First-principles data

crystal, case, functional, remark, "lowest segregation energy, referenced to an interstitial site in bulk W (negative values favour segregation) [eV]"
C at the Σ11 (332)[11̄0] STGB in bcc W, A = 0.94 nm² per solute, PBEsol, the same calculation in r2SCAN missed its lab check, -2.77